At the LAK on r²SCAN geometries level, an O atom (bonded to 1 Ga and 3 Zn; 3.00 Å from the defect) at interstitial H (charge -1; as H on metal; nearest metals Ga at 1.6 Å, Zn at 1.9 Å, Zn at 2.6 Å, Ga at 2.7 Å and Ga at 3.1 Å) in amorphous oxide with a metal composition of In:Ga:Zn = 1:3:6 (remark: such values missed their lab check; a learned potential made the glass; usually not the lowest form at this charge) shows a C_Q(¹⁷O) of 2.36 MHz.

According to r²SCAN-D4/SMD//B3LYP-D4, the aqueous cleavage of the Si-N bond of Si(NH2)2F-NHSiH3 (a cluster model of silicon nitride) by HF (1 further explicit water, etchant at 1 mol/L, an alternative to the lowest path found, associative path) (remark: this method missed its lab check; ωB97M-V's Si-N barriers are far below those from measured etch rates) has a Δ‡G at 25 °C (greatest increase from the reactants or any preceding local minimum) of 85.6 kJ/mol.